Calculated properties

When the reaction Rh(MeCp)(chd)* → Rh(MeCp)* + chd* on Rh(211) (chd: 1,3-cyclohexadiene) is calculated with harmonic transition-state theory on RPBE//rev-vdW-DF2 (remark: an adsorbate's ring lies on the surface, and has nearly left its metal; DFT didn't follow the whole path), the log₁₀ of the forward rate constant kf (s⁻¹) at 200 °C is 12.7, the log₁₀ of the forward rate constant kf (s⁻¹) at 300 °C is 12.7, the log₁₀ of the forward rate constant kf (s⁻¹) at 400 °C is 12.8 and the log10(k_rev/s⁻¹) at 300 °C, per site at unit coverages is -10.0. We ran harmonic transition-state theory on r2SCAN+rVV10//rev-vdW-DF2 on the reaction HCOOH* → COOH* + H* on Ru(10-15) precovered with 1.8 (Cp) per nm² (1.69 nm² cell) (remark: the same calculation in rev-vdW-DF2 missed its lab check on clean surfaces' barriers; any barrier to entering the layer is left out; no saddle, as the path falls straight to the products) and found that its log₁₀ of the reaction probability per gas-surface collision at 300 °C, without blocking by the layer is 0.0. When lattice diffusion of O in fcc Ir is calculated with r2SCAN (remark: this method missed its lab check), the interstitial O hop barrier is 2.56 eV. We ran HSE06 ΔSCF on r2SCAN geometries on Os at a substitutional site in C (space group Fd-3m) (charge 0, atom: C with 3 C at 1.51 Å and 1 Os at 1.83 Å, 1.8 Å from the defect) (remark: such values missed their lab check; one k-point can split like atoms by about 0.3 eV) and found that its binding-energy shift of the C 1s photoemission peak from its position in the defect-free material is -1.21 eV. We ran PBEsol + defect scattering theory on interstitial Ti next to a vacancy of Ni in Ni2Al3 (space group P-3m1) (in a hole beside the vacant site) (remark: not checked against measurements) and found that its isotropic average of the dilute-limit defect resistivity per at.% is 35.2 μΩ cm per at.%. We ran LAK on r2SCAN geometries on an O atom (bonded to 3 Ga; 3.23 Å from the defect) at interstitial H (charge -1; as H on metal; nearest metals Ga at 1.6 Å, Ga at 1.9 Å, Ga at 2.9 Å, Ga at 3.0 Å and Ga at 3.4 Å) in am-Ga2O3 (remark: such values missed their lab check; a learned potential made the glass; usually not the lowest form at this charge; includes a lasting rearrangement of the glass) and found that its ¹⁷O QCC (C_Q) is 3.99 MHz. When gaseous SiEt3 (name: triethylsilicon) is calculated with G0W0@ωB97X-D3(BJ)//ωB97X-D3(BJ) (remark: not checked against measurements), the EB of occupied level 1 (numbered from the HOMO, degenerate levels grouped) is 7.4 eV, the EB of occupied level 2 (numbered from the HOMO, degenerate levels grouped) is 10.2 eV, the EB of occupied level 3 (numbered from the HOMO, degenerate levels grouped) is 10.4 eV, the EB of occupied level 4 (numbered from the HOMO, degenerate levels grouped) is 12.4 eV, the EB of occupied level 5 (numbered from the HOMO, degenerate levels grouped) is 12.7 eV and the EB of occupied level 6 (numbered from the HOMO, degenerate levels grouped) is 12.8 eV. When an interstitial Ta atom in NiSi2 (space group Fm-3m) is calculated with PBEsol on r2SCAN geometries (remark: not checked against measurements), the heat of solution of Ta from bulk tantalum is 0.37 eV.